Relaxed structures from a DFT study of the reaction OH* + N2H4 → NHNH2* + H2O (surface group's replacement) on hydroxylated bixbyite In2O3(111), with 3.4 bridging OH per nm²

They can include metastable forms and reference structures, such as a clean host or a free molecule. Learned potentials proposed many of the starting structures, and made any amorphous part.

A slab (H14In48N2O77), relaxed in r2SCAN+rVV10 with the first 49 atoms held:
141
Lattice="14.3236 0 0 -7.1618 12.4046 0 0 0 25" pbc="T T F"
H 4.276 0.312 6.001
H 11.913 3.546 6
H 5.291 8.563 6
H 0.086 6.326 6.257
H -1.729 9.163 6.256
H 1.632 9.319 6.257
O 4.125 0.157 6.938
O 12.12 3.493 6.937
O 5.232 8.755 6.94
O -0.043 6.332 7.211
O 1.694 9.202 7.211
O -1.659 9.272 7.21
O 3.449 5.996 7.622
O -3.697 6.417 7.621
O 0.241 12.394 7.621
O 8.838 3.029 7.812
O 5.363 3.233 7.812
O 7.277 6.14 7.812
O 10.528 0.131 7.859
O 2.008 3.218 7.858
O 8.942 9.053 7.859
In -1.904 5.331 8.169
In 3.492 8.091 8.17
In -1.595 11.385 8.169
In 3.666 1.933 8.328
In 7.031 1.986 8.265
In 10.812 2.209 8.328
In 9.084 5.096 8.264
In 5.364 5.319 8.264
In 7 8.26 8.328
In -0.003 8.269 8.389
In 1.7 5.216 8.525
In -3.497 8.32 8.525
In 1.79 11.269 8.525
In 0.347 2.245 8.673
In -5.394 10.978 8.673
In 5.04 11.583 8.672
O 1.87 0.644 8.817
O 12.826 1.298 8.816
O 6.782 10.46 8.818
O -0.257 4.351 9.133
O 3.517 10.007 9.134
O -3.268 10.448 9.133
O 5.279 0.783 9.196
O 11.002 4.181 9.196
O 5.197 7.437 9.195
O -1.653 7.294 9.305
O 1.667 7.327 9.305
O -0.021 10.185 9.306
O 7.315 2.248 10.327
O 5.448 4.943 10.327
O 8.719 5.207 10.328
O 10.55 1.842 10.529
O 3.479 2.345 10.525
O 7.451 8.212 10.521
O 1.94 4.889 10.692
O -3.912 8.274 10.685
O 1.959 11.643 10.695
O 0.291 2.022 10.849
O -5.562 11.141 10.846
O 5.262 11.646 10.848
In 2.057 0.873 11.167
In 5.411 1.286 11.203
In 12.537 1.344 11.166
In 10.503 4.046 11.205
In 5.564 7.065 11.203
In 6.887 10.181 11.16
In 0.003 4.142 11.315
In -3.587 10.33 11.305
In 3.573 10.328 11.319
In 7.159 4.132 11.364
In 8.757 1.196 11.467
In 3.815 4.22 11.462
In 1.791 6.94 11.466
In 8.903 6.983 11.459
In -2.059 7.389 11.451
In 0.268 10.479 11.462
O -0.285 6.257 11.781
O 1.905 9.026 11.803
O -1.62 9.525 11.751
O 5.201 9.031 11.936
O -3.267 12.383 11.948
O -1.931 3.384 11.95
O 6.873 0.06 12.123
O 10.846 5.925 12.13
O 3.765 6.418 12.131
O 5.601 3.04 12.378
O 8.887 3.328 12.375
O 6.994 6.03 12.377
O 12.647 0.939 13.314
O 1.648 0.979 13.312
O 7.19 10.474 13.306
O 9.125 0.851 13.481
O 0.269 3.95 13.494
O 3.329 4.072 13.465
O 9.027 7.477 13.461
O -3.888 10.196 13.481
O 3.639 10.659 13.487
O 0.325 10.213 13.733
O 1.491 6.997 13.845
O -1.869 7.621 13.804
In -1.782 9.689 13.928
In -0.343 6.038 13.958
In 2.108 9.114 14.026
In -1.692 3.054 14.112
In 5.38 9.388 14.093
In -3.679 12.342 14.109
In 7.161 12.395 14.203
In 3.509 6.051 14.326
In 10.657 6.343 14.323
In 0.145 12.399 14.304
In 10.848 0.169 14.447
In 8.962 2.956 14.444
In 7.286 6.28 14.45
In 1.895 2.933 14.464
In 5.238 3.158 14.451
In 8.758 9.288 14.462
O -2.001 5.054 14.78
O 3.83 8.113 14.771
O -1.802 11.603 14.79
O 7.057 2.11 14.903
O 8.965 5.046 14.898
O 5.48 5.221 14.9
O 3.677 1.835 15.044
O 10.89 2.261 15.047
O 6.93 8.293 15.053
O 0.028 1.936 15.401
O -5.495 11.405 15.401
O 5.491 11.442 15.415
O 2.19 4.77 15.717
O -4.105 8.123 15.706
N 1.937 11.784 15.796
N 2.014 10.349 16.069
H -0.112 1.951 16.354
H 5.622 11.352 16.364
H -5.411 11.526 16.353
H 2.442 4.69 16.641
H -4.284 7.948 16.634
H 1.216 10.064 16.633
H 2.854 10.124 16.599
H 1.87 12.259 16.697
